DFT results

[DD-r2SCAN] orthorhombic HfO2 (space group Pca21), W replacing Hf, total magnetic moment 3 μB for q = -1 and 2 μB for q = -2 (remark: one charge is never the lowest (negative U)): mass-weighted atomic displacement between the relaxed -1 and -2 charge states = 4.74 amu^½ Å, largest atom displacement on changing charge state, -1/-2 = 0.33 Å
[HISS] 4H-SiC (space group P63mc), B on Si's site next to Mg on Si's site, on the quasi-cubic site of Si and the quasi-cubic site of Si, net spin 2 μB at charge +1 and 3 μB at charge 0 (remark: the spin is unsure): mass-weighted atomic displacement between the relaxed +1 and 0 charge states = 3.30 amu^½ Å, largest atom displacement on changing charge state, +1/0 = 0.57 Å
[r2SCAN meta-GGA] bixbyite In2O3 (space group Ia-3), Sn–vacancy complex (Sn_In–V_In), In sites with 6 O ligands, mean bond length 2.18 Å, and 6 O ligands, mean bond length 2.19 Å, net spin moment 1 μB when the charge is -1 and 0 μB when it is -2, metastable geometry at charge -2 (remark: one charge is never the lowest (negative U)): mass-weighted atomic displacement between the relaxed -1 and -2 charge states = 1.80 amu^½ Å, largest atom displacement on changing charge state, -1/-2 = 0.09 Å
[DD-r2SCAN] diamond cubic Si, Au–Si complex (Au_Si–Si_i), total magnetization (μB): 1 for q = 0, 0 for q = -1, metastable minimum for q = 0 (remark: it has rearranged away from the named sites; one charge is never the lowest (negative U)): mass-weighted atomic displacement between the relaxed 0 and -1 charge states = 16.44 amu^½ Å, largest atom displacement on changing charge state, 0/-1 = 1.11 Å
[HSE06 hybrid DFT] α-Al2O3, Ta replacing Al, total magnetic moment 1 μB for q = +1 and 2 μB for q = 0: mass-weighted atomic displacement between the relaxed +1 and 0 charge states = 1.20 amu^½ Å, largest atom displacement on changing charge state, +1/0 = 0.11 Å
[HISS] zinc-blende SiGe (space group F-43m), Cu replacing Si, ordered-alloy cell, N↑ − N↓ equivalent to 1 μB with defect charge -2 and 0 μB with defect charge -3: mass-weighted atomic displacement between the relaxed -2 and -3 charge states = 2.11 amu^½ Å, largest atom displacement on changing charge state, -2/-3 = 0.09 Å
[DD-r2SCAN] cubic C (space group Fd-3m), Ti on a lattice site, total magnetic moment 0 μB for q = 0 and 1 μB for q = -1: mass-weighted atomic displacement between the relaxed 0 and -1 charge states = 3.59 amu^½ Å, largest atom displacement on changing charge state, 0/-1 = 0.48 Å
[DD-r2SCAN] beta-Si3N4 (space group P63/m), Ge–Hf complex (Ge_Si–Hf_Si), total magnetization (μB): 1 for q = -1, 0 for q = -2, metastable minimum for q = -2 (remark: one charge is never the lowest (negative U)): mass-weighted atomic displacement between the relaxed -1 and -2 charge states = 2.17 amu^½ Å, largest atom displacement on changing charge state, -1/-2 = 0.22 Å
[HSE06 hybrid DFT] monoclinic ZrO2, Fe replacing Zr, total magnetic moment 4 μB for q = 0 and 5 μB for q = -1 (remark: the spin is unsure): mass-weighted atomic displacement between the relaxed 0 and -1 charge states = 2.46 amu^½ Å, largest atom displacement on changing charge state, 0/-1 = 0.24 Å